Simulation summary

| formula | case | theory | remark | mean Cl-Mo ICOHP (added Cl bonded to 3 Mo) [eV] | mean Cl-Mo bond order ICOBI (added Cl bonded to 3 Mo) |
|---|---|---|---|---|---|
| monolayer MoS2 with 2.9 × 10¹⁴ cm⁻² of its sulfur atoms replaced by chlorine | 1.40 nm² supercell | r2SCAN+rVV10 | from a provisional projection | -1.98 | 0.32 |